First-principles data

We ran HSE06+D3(BJ) on ZrTaSTe3 (#156) and found that its formation energy per atom is -0.86 eV atom⁻¹. We ran vdW-DF-C09 on C2INO (#2) (remark: doubtful: it includes the strain energy of another functional's geometry) and found that its formation energy per atom is 0.14 eV atom⁻¹. When CuMg5 (#123) is calculated with BEEF-vdW, the formation energy per atom is -0.03 eV atom⁻¹. When KInBiH (#156) is calculated with DFT (LDA), the formation energy per atom is -0.28 eV atom⁻¹. We ran DFT-PBEsol on Ni3AgCu2Al2 (#47) and found that its formation energy per atom is -0.29 eV atom⁻¹. We ran MACE-MPA-0 (machine-learned potential) on FeIr2Al4 (#131) and found that its formation energy per atom is -0.67 eV atom⁻¹. When TaSn2SSe5 (P3m1) is calculated with rev-vdW-DF2, the formation energy per atom is -0.48 eV atom⁻¹. When SrIr2Si2 (#139) is calculated with vdW-DF-C09, the formation energy per atom is -0.91 eV atom⁻¹. We ran DFT (LDA) on C10F22 (#2) (remark: doubtful: it includes the strain energy of another functional's geometry) and found that its formation energy per atom is -1.64 eV atom⁻¹. When Hf2SnTe6 (#12) is calculated with rVV10, the formation energy per atom is -0.51 eV atom⁻¹. When CsMnRuO6 (#162) is calculated with DFT (LDA) (remark: doubtful: it includes the strain energy of another functional's geometry), the formation energy per atom is -1.67 eV atom⁻¹. We ran WC on RbCoC4O4 (I-4) (remark: doubtful: it includes the strain energy of another functional's geometry) and found that its formation energy per atom is -0.83 eV atom⁻¹. We ran DFT-HSE06 on V3Pt5 (#123) and found that its formation energy per atom is -0.64 eV atom⁻¹. We ran DFT-r2SCAN on Zr2W3Cr (#166) and found that its formation energy per atom is -0.05 eV atom⁻¹. We ran rVV10 on C8H2Cl4O4 (#12) and found that its formation energy per atom is -0.54 eV atom⁻¹. When C8H6Cl4 (#2) is calculated with DFT (LDA) (remark: doubtful: it includes the strain energy of another functional's geometry), the formation energy per atom is -0.20 eV atom⁻¹. When Ca3AlO4F (#140) is calculated with SevenNet-l3i5 (machine-learned potential), the formation energy per atom is -3.12 eV atom⁻¹. We ran DFT (LDA) on Sr4Li3Sn (#25) (remark: doubtful: it includes the strain energy of another functional's geometry) and found that its formation energy per atom is -0.22 eV atom⁻¹. We ran DFT-r2SCAN on Ir3RuS8 (#148) and found that its formation energy per atom is -0.47 eV atom⁻¹. We ran DFT-r2SCAN on V2Re7 (#164) and found that its formation energy per atom is -0.09 eV atom⁻¹. When Nb3CoNi2Si3 (#156) is calculated with MACE-MPA-0 (machine-learned potential), the formation energy per atom is -0.21 eV atom⁻¹. When Sc5AgS8 (#216) is calculated with SevenNet-l3i5 (machine-learned potential), the formation energy per atom is -1.70 eV atom⁻¹. When SrZrIrAl (F-43m) is calculated with DFT-r2SCAN, the formation energy per atom is -0.26 eV atom⁻¹. When Ni3AuIn2 (P6/mmm) is calculated with r2SCAN+rVV10 (remark: doubtful: it includes the strain energy of another functional's geometry), the formation energy per atom is -0.04 eV atom⁻¹.